Computed values

Task: estimate the HSE06 ΔSCF result for a Si atom (bonded to 4 O at 1.61 to 1.66 Å; 3.8 Å from the defect's centre; 0.8 Å into the amorphous SiO2 from the interface) at interstitial O (charge 0; 1.8 Å into the amorphous HfO2 from the interface) in a stack of a-HfO₂-coated a-SiO₂ (remark: atoms' shifts narrowly missed their lab check; one small model of the interface; includes a wider rearrangement of the stack; atoms move off their sites; the frozen core made Si's shifts 12% too large in test molecules).
Answer: core-level Si 2p binding-energy shift (relative to the same atom without the defect) 0.17 eV

Q: What does HSE06 ΔSCF give for a Si atom (bonded to 1 H at 1.60 Å, 1 O at 1.61 Å and 2 Si at 2.29 to 2.33 Å; bonded to the added H; 1.2 Å into the Si from the interface) at interstitial H (charge +1; 1.7 Å into the Si from the interface) in a stack of Si(110)–SiO₂ interface (remark: atoms' shifts narrowly missed their lab check; one small model of the interface; the frozen core made Si's shifts 12% too large in test molecules)?
A: The core-level Si 2p binding-energy shift (relative to the mean line inside the Si without the defect) is 2.08 eV.

Task: estimate the PBEsol ΔSCF on HSE06 geometries result for a Si atom (bonded to 3 C at 1.94 to 1.96 Å and 1 Si at 2.59 Å; 1.6 Å from the defect's centre; 0.5 Å into the 4H-SiC from the interface at the Si face (0001) of 4H-SiC) at an O vacancy with added F (charge -1; 0.8 Å into the amorphous SiO2 from the interface at the Si face (0001) of 4H-SiC) in a stack of SiO₂/4H-SiC stack with (0001) and (000-1) interfaces (remark: atoms' shifts narrowly missed their lab check; one small model of the interface; the passivant doesn't stay bonded at the defect; the frozen core made Si's shifts 12% too large in test molecules).
Answer: core-level Si 2p binding-energy shift (relative to the mean line inside the 4H-SiC without the defect) -0.30 eV, initial-state part of the Si 2p shift (relative to the mean line inside the 4H-SiC without the defect) -0.24 eV and final-state (screening) part of the Si 2p shift (relative to the mean line inside the 4H-SiC without the defect) -0.06 eV

Q: What does r2SCAN ΔSCF on HSE06 geometries give for a Si atom (bonded to 1 F at 1.60 Å, 1 O at 1.64 Å and 2 Si at 2.33 Å; bonded to the added F; 0.6 Å into the Si from the Si/SiO2 interface at the channel's upper face) at a Si dangling bond (backed by two Si and one O) with added F (charge 0; 0.1 Å into the amorphous SiO2 from the Si/SiO2 interface at the channel's upper face) in a stack of HfO₂/SiO₂ doped with La on (001)-oriented Si (remark: atoms' shifts narrowly missed their lab check; one small model of the interface; the frozen core made Si's shifts 12% too large in test molecules)?
A: The core-level Si 2p binding-energy shift (relative to the same atom without the defect) is 0.85 eV.